First-principles data

DFT-PBEsol run on ordered Hf₀.₅Zr₀.₅O₂ (Pc, no. 7), (010) face, slab thickness = 10.1 Å finished: E_vac − E_VBM = 7.1 eV
DFT-r2SCAN run on moganite (silicon dioxide) (C2/c, no. 15), (001) face, slab thickness = 10.3 Å finished: E_vac − E_VBM = 7.0 eV [observed: SiO2 (amorphous): ionisation energy = 9.4 eV]
DFT-r2SCAN run on SnSb₂Te₄ (R3̄m, no. 166), nanosheet, 1 monolayer finished: E_vac − E_VBM = 5.0 eV
DFT-PBEsol run on Mg3Zn2O5 (Immm), (001) surface, 15.0 Å film finished: E_vac − E_VBM = 4.3 eV
DFT-PBEsol run on ZnBe₃S₂Te₂ (R3m, no. 160), (112̄0) face, slab thickness = 9.6 Å finished: E_vac − E_VBM = 5.4 eV
MS2 run on Ga₃P₂As (I4̄m2, no. 119), (100) face, slab thickness = 7.8 Å finished: E_vac − E_VBM = 5.4 eV
DFT-r2SCAN run on ZnCdO2, (110) film, about 9 Å thick ({100} on the underlying cubic axes) finished: E_vac − E_VBM = 4.9 eV
r2SCAN+D3(BJ)-ATM run on brucite-type H₂ZnO₂, nanosheet, layer count 4 finished: E_vac − E_VBM = 4.0 eV
HSE06@PBE run on boron nitride (P6̄m2, no. 187), nanosheet, layer count 4 (remark: doubtful) finished: E_vac − E_VBM = 6.7 eV
DFT-PBEsol run on Ba2PtH6 (Cmce), (110) surface, 5.4 Å film finished: E_vac − E_VBM = 3.7 eV
HSE03 run on ordered Si₀.₅Ge₀.₅ (Imm2, no. 44), (010) face, H-terminated 17.8 Å slab finished: E_vac − E_VBM = 4.8 eV
optB88-vdW run on GeSc₂Se₂Te₂ (Imm2, no. 44), (010) face, slab thickness = 8.7 Å finished: E_vac − E_VBM = 5.1 eV
DFT-PBEsol run on GaIn₂As₃ (I4̄m2, no. 119), (100) face, slab thickness = 6.3 Å finished: E_vac − E_VBM = 4.9 eV
r2SCAN+rVV10 run on Ga₃SeS₂ (C2/m, no. 12), nanosheet, 1 monolayer finished: E_vac − E_VBM = 6.4 eV
r2SCAN+D3(BJ)-ATM run on cubic GaMo₄S₈, (001) face, slab thickness = 9.7 Å (remark: doubtful) finished: E_vac − E_VBM = 5.2 eV
r2SCAN+D3(BJ) run on Ba2Ag2PBi (P-6m2), (11-20) surface, 7.1 Å film finished: E_vac − E_VBM = 3.7 eV